compound & case & functional & remark & shortest distance from the molecule's Cl to the surface's Ir [Å] & height of the precursor's Mo above the undisturbed layer's top heavy atom [Å] & net Bader charge of the adsorbed molecule [e] \\
\hline
bare Ir(111) & MoO2Cl2 adsorbed on a full inhibitor layer of butanethiol (bound by BuSH → C4H9S* + ½ H2; 5.7 per nm²), less one molecule per cell,, 1.59 nm² cell & r2SCAN+rVV10 & the adsorbed precursor is ionized, so this holds only at about one per cell & 3.14 & -2.3 & -0.54 \\